First-principles data

According to r²SCAN+rVV10, a two-dimensional structure of LaH2I (R-3m, no. 166) (2L) has an effective mass of electrons of 1.34 m₀.
At the GGA-PBEsol level, Ag2GeS3 (Cc, no. 9) (remark: doubtful: the gap is so narrow that the bands may be inverted) shows an effective mass of electrons of 0.08 m₀.
At the MS0 level, ZrSnSSe3 (Pm, no. 6) shows an effective mass of electrons of 0.80 m₀.
At the EV93 level, Ca2Pd2TeSeO12 (C2, no. 5) shows an effective mass of electrons of 2.83 m₀.
At the GGA-PBEsol level, Sr5N2S2 (C2/m, no. 12) shows an effective mass of electrons of 0.28 m₀.
At the GGA-PBEsol level, ordered In0.5Al0.5S (P-1, no. 2) shows an effective mass of electrons of 0.18 m₀.
At the WC level, ordered SrHf0.5Zr0.5O3 (I4/m, no. 87) shows an effective mass of electrons of 0.64 m₀.
At the r²SCAN+rVV10 level, a two-dimensional structure of Hf2Pt3S7Se3 (Cm, no. 8) (2L) shows an effective mass of electrons of 0.48 m₀.
According to r²SCAN, MgZn4S3Te2 (R3m) has an effective mass of electrons of 0.18 m₀.
At the DFT-LDA level, ScCuOS (P4/nmm) (remark: doubtful) shows an effective mass of electrons of 0.44 m₀.
According to r²SCAN+D4+SOC, CsHg2GaTe4 (I222, no. 23) has an effective mass of electrons of 0.26 m₀.
At the r²SCAN+rVV10 level, CrSeBr (P3m1, no. 156) (remark: doubtful) shows an effective mass of electrons of 0.91 m₀.
At the AM05 level, La2Si2O7 (P43212, no. 96) shows an effective mass of electrons of 2.52 m₀.
According to r²SCAN+rVV10, ordered GeSe0.75Te0.25 (P21/m, no. 11) has an effective mass of electrons of 0.26 m₀.
According to r²SCAN+rVV10, SnO (Pca21, no. 29) has an effective mass of electrons of 0.49 m₀.
According to GGA-PBEsol, PbCd3Se2Te2 (Amm2, no. 38) has an effective mass of electrons of 0.26 m₀.
At the rev-vdW-DF2 level, CsHgTlCl6 (P312, no. 149) shows an effective mass of electrons of 0.81 m₀.
At the DFT-LDA level, Rb4AuBr2Cl (P2/m, no. 10) (remark: doubtful) shows an effective mass of electrons of 0.56 m₀.
At the r²SCAN level, InAl2As3 (Cm, no. 8) shows an effective mass of electrons of 0.10 m₀.
According to r²SCAN, ordered Mg0.25Cd0.375Hg0.375Se0.25Te0.75 (P1, no. 1) has an effective mass of electrons of 0.07 m₀.
According to r²SCAN+rVV10, a two-dimensional structure of Ca2CdI6 (P-31m, no. 162) (2L) has an effective mass of electrons of 0.63 m₀.
At the GGA-PBEsol level, MgCdZn4O6 (C2/m, no. 12) shows an effective mass of electrons of 0.19 m₀.
At the r²SCAN level, ordered Hg0.5Zn0.5Se (Cm, no. 8) shows an effective mass of electrons of 0.04 m₀.
At the rVV10 level, a two-dimensional structure of Bi2PoSe2 (R3m, no. 160) (1 ML) shows an effective mass of electrons of 0.06 m₀.